Simulation summary

Q: What does DFT (PBE) give for a (11-20)-oriented surface of AuSbTe2 [R3m] (t_film = 6.2 Å)?
A: The work function is 4.68 eV.